Computed values

Calculations on an O atom (bonded to 2 In and 1 Zn; 2.41 Å from the defect) at an O vacancy holding two H (charge +2; as one H on metal and a hydroxyl; the missing O was bonded to 2 In, 1 Ga and 1 Zn; nearest metals Ga at 1.9 Å, Zn at 2.1 Å, In at 2.3 Å, In at 2.5 Å and Zn at 3.3 Å) in amorphous InGaZnO4 (cooled at 3 K/ps) with r²SCAN (remark: such values missed their lab check; a learned potential made the glass) yield a nuclear quadrupole coupling constant C_Q of ¹⁷O of 6.34 MHz and an asymmetry parameter of the nuclear quadrupole interaction of 0.41.
With r2SCAN+rVV10, we obtain for the reaction O-AlMe2* + NH3 → O-AlMe(NH2)* + CH4 (co-reactant's ligand exchange; following O-H* + AlMe3 → O-AlMe2* + CH4; the grafted Al is bonded to one O and one OH of the surface) on α-cristobalite SiO2(101) terminated by 4.9 non-geminal single silanol groups per nm² (surface cell area 1.63 nm²) a ZPE shift of the forward reaction barrier, from the adsorbed state of -0.08 eV, a ZPE correction to the transition state energy, referenced to the separated reactants of 0.01 eV and a ΔE_ZPE of adsorption, prior to reaction of 0.09 eV.